Calculations on hafnium at the indium position neighboring interstitial oxygen (Hf_In–Oᵢ) in cubic indium(III) oxide (charge 0, spin 1/2, on the In site with 6 O at a mean 2.19 Å, about C1 symmetry, nucleus: In with 6 O at 2.09 to 2.22 Å, 3.8 Å from the atom with the most spin) with r2SCAN on HSE06 geometries (remark: this charge is never the stable one) yield a quadrupolar coupling constant CQ of ¹¹⁵In of 138 MHz and an atomic spin population (Voronoi partitioning) of 0.001 electrons.